DFT results

When triclinic C2 Ga5 Ge1 Ta10 (space group No. 1) is calculated with r2SCAN, intrinsic part, bands filled at 300 K, the r2SCAN spin Hall conductivity with spin polarization parallel to the spin current is 257 ħ/e S/cm and the σ_SH (r2SCAN) is -765 ħ/e S/cm.
We ran r2SCAN, intrinsic part, bands filled at 300 K on trigonal Au1 Sb4 Te7 (space group No. 164) and found that its r2SCAN spin Hall conductivity with spin polarization parallel to the spin current is 93 ħ/e S/cm and its σ_SH (r2SCAN) is 104 ħ/e S/cm.